DFT results

## monoclinic ZrSi2O6 (C2/c, no. 15)
a photodiode's simulation (drift-diffusion, with HSE06's gap and AMSET on r2SCAN's bands) results
bandwidth × quantum efficiency: 0.00 GHz
QE at 248 nm: 0.00 %

## tetragonal In2MoO6 (P42/mnm, no. 136)
DFT (r2SCAN) results
calculated Eg^dir: 1.34 eV

## Ho2Co3Ga5 (Ibam)
DFT (r2SCAN) results
atomic volume: 16.0 Å3/atom

## monoclinic AgAuSe (C2/m, no. 12)
hybrid DFT (HSE06) results
calculated bandgap energy: 0.00 eV

## orthorhombic HfTa3Si2 (Fmm2, no. 42)
DFT (r2SCAN) results
K0: 206 GPa

## monoclinic NaInSi2O6 (C2/c, no. 15)
hybrid DFT (HSE06) results
κph(300 K) along a from HSE06 Boltzmann transport calculations: 3.35 W/m·K
b-axis lattice thermal conductivity at room temperature (HSE06, phonon BTE): 3.01 W/m·K
c-axis lattice thermal conductivity at room temperature from the Boltzmann transport equation with HSE06: 5.98 W/m·K
cutoff MFP giving half of the total lattice thermal conductivity at room temperature by the BTE with the HSE06 hybrid functional: 12.6 nm
directionally averaged lattice thermal conductivity κL of the isotopically pure crystal at room temperature from the HSE06 phonon BTE: 4.11 W/m·K
τ_4ph⁻¹/τ_tot⁻¹ for heat-carrying phonons at room temperature (HSE06, Boltzmann equation): 14.4 %

## rhombohedral GaAlSb2 (R3m, no. 160)
DFT (r2SCAN) results
BTE-calculated LTC along the a axis at room temperature using r2SCAN: 42.22 W/m·K
κL along b at room temperature (r2SCAN, phonon BTE): 42.22 W/m·K
c-axis κ_lat at room temperature from first-principles Boltzmann transport (r²SCAN): 38.71 W/m·K
phonon mean-free-path at a normalised accumulated thermal conductivity of 0.5 at room temperature (Peierls–Boltzmann equation, r²SCAN): 847.3 nm
average lattice thermal conductivity κL at room temperature without isotope scattering (Boltzmann transport equation, r2SCAN): 41.96 W/m·K
four-phonon scattering fraction for heat-carrying modes at room temperature from the Boltzmann transport equation with r2SCAN: 16.7 %

## tetragonal NdBi2O4Cl (P4/mmm, no. 123)
hybrid DFT (HSE06) results
formation energy: -2.00 eV atom⁻¹